First-principles data

| Compound | Space group | Theory | Result |
|---|---|---|---|
| BaThSc2IrGeN | P4/nmm | r2SCAN | bulk modulus 58 GPa |
| TbMgAlTe4 | Pnma | the study of doping limits (r2SCAN+rVV10, against HSE06's band edges) | p-type doping limit above the valence-band top 0.61 eV; n-type doping limit below the conduction-band bottom 0.58 eV; lower doping limit 0.58 eV |
| KNi2CoO4 | Cmmm | r2SCAN+U+rVV10 | shear modulus 103 GPa; Young's modulus 260 GPa |
| MgMnIrSn | F-43m | r2SCAN | largest atomic moment 3.91 μB; magnetisation 0.71 T; size of the spin polarisation at Fermi level 96 %; lead of parallel spins over the best other order 37.8 meV per magnetic atom |
| YCuMg3S5 | C2/m | r2SCAN+U, scaled to measurement | energy of Mn²⁺'s emission from r2SCAN+U 1.86 eV |
| MgTcO4F | C2/c | r2SCAN+rVV10 | volume 14.2 Å³ per atom |
| Bi14O16(SO2)(SO4)4 | C2 | r2SCAN+rVV10 | density 7.67 g/cm³; energy above competing phases 41 meV/atom; cohesive energy 4.24 eV/atom |
| Mo5InB5 | I-4m2 | r2SCAN | formation energy -0.46 eV per atom |